Computed values

[r2SCAN+rVV10] Rb2TlLaBr6 [P2_1/c, no. 14]: calculated band gap = 3.96 eV
[HSE06] As2Se3 [P-31c, no. 163]: calculated band gap = 0.00 eV [measured: As2Se3 (amorphous): optical gap = 1.73 eV (optical absorption and reflectivity)]
[HSE06] Li3Ba2NbN4 [C2/c, no. 15]: calculated band gap = 3.42 eV
[HSE06] KSe3 [C2, no. 5]: calculated band gap = 1.17 eV
[HSE06] MnAsO2At [P2_1/m, no. 11]: calculated band gap = 2.74 eV
[HSE06] BiPuO4 [I4_1/amd, no. 141]: calculated band gap = 0.00 eV
[HSE06] Cu2V2O7 [C2/m, no. 12]: calculated band gap = 3.43 eV [measured: Cu2V2O7 (phase not stated): band gap = 2.2 eV (sonication-assisted sol-gel sample)]
[HSE06] K2VCl4F2 [C2/m, no. 12]: calculated band gap = 3.06 eV